First-principles data

compound; symmetry; theory; bulk-to-shear modulus ratio; v_l [km/s]; transverse wave speed c_T [km/s]; Debye-averaged speed of sound [km/s]; Debye temperature [K]; theoretical minimum κ_L [W m⁻¹ K⁻¹]
NaY(PO4)F; C2/m; r2SCAN; 2.24; 6.83; 3.61; 4.04; 525; 1.5
ZnVO(SeO3)2; P2_1/c; r²SCAN+U; 1.56; 4.20; 2.47; 2.74; 338; 0.87